| Crystal | Space group | System | Theory | Remark | Result |
|---|---|---|---|---|---|
| hexagonal Zr$_{3}$Ir$_{2}$RhGa$_{3}$ | P-62m | (10-10) face, 12.4 Å film | DFT (PBEsol) | - | work function 4.18 eV |
| kotulskite (PdTe) | P63/mmc | Hf substituting for Pd, 1 in 16 | PET-OMat-S (machine-learned potential) | - | substitution energy -0.72 eV |
| hexagonal Na$_{6}$AsBi | P-6m2 | - | DFT (PBEsol) | - | shear modulus (Hill average) 11.41 GPa; Young's modulus (Hill average) 28.85 GPa; elastic constant C11 39.71 GPa; elastic constant C12 17.65 GPa; elastic constant C13 4.95 GPa; elastic constant C33 49.22 GPa |
| monoclinic YScTa$_{2}$Ir$_{4}$Sb$_{4}$ | Pm | - | r2SCAN meta-GGA | - | formation energy -0.90 eV per atom |
| Ti5V3C2N2 | Cm | (010) surface, 3.4 Å film | r2SCAN meta-GGA | - | density of states within about 0.2 eV of the Fermi level 0.889 states/eV per atom |
| rhombohedral Ba$_{3}$SrPt | R-3m | point defect La$_\text{Sr}$, 1 in 7 | DFT (PBEsol) | doubtful | density of states within about 0.4 eV of the Fermi level 0.969 states/eV per atom |
| trigonal Hf$_{2}$TaSSe$_{5}$ | P3m1 | point defect S$_\text{Se}^{0}$ (site 5 of 5), 36-atom cell, from the pure elements | r2SCAN+D3(BJ) | - | formation energy -0.56 eV |
| tetragonal Pt$_{4}$Pd$_{4}$Bi | I4/mmm | - | HSE06 hybrid DFT | - | density of states within about 0.4 eV of the Fermi level 0.689 states/eV per atom |